First-principles data

Sr$_{2}$IrO$_{3}$ (100) surface [Immm], 7.3 Å film; BEEF-vdW (remark: doubtful: it includes the strain energy of another functional's geometry); surface energy: 1.2 J/m²